Task: estimate the transition-state theory on r2SCAN+rVV10 (no better than guessing on published processes) result for the initial uptake of isopropoxodimethylaluminium after the inhibitor bis(dimethylamino)dimethylsilane (100 Pa; a layer with a one-molecule gap in each cell wherever it stays) on bare W(110) versus amorphous SiO2 with 4.1 OH per nm² (precursor at 10 Pa) (remark: this method missed its lab check on sticking probabilities; first steps on ideal surfaces, not a film's selectivity; one patch of a glass that a learned potential made; the reference surface relaxed to a lower form; the slab has a lower form; this approach missed its lab check on selectivity; uptake on SiO2 may be too high; uptake on W(110) may be too high).
Answer: log10 uptake rate on W(110) minus log10 uptake rate on SiO2 at 150 °C 0.1, log10 uptake rate on W(110) minus log10 uptake rate on SiO2 at 250 °C 0.3 and log10 uptake rate on W(110) minus log10 uptake rate on SiO2 at 350 °C 0.7